Crystal; Symmetry; Method; Mean Cu-site bond distance (CN = 6) [Å]
Cu3SbTe4; C2/m; DFT (r2SCAN); 2.863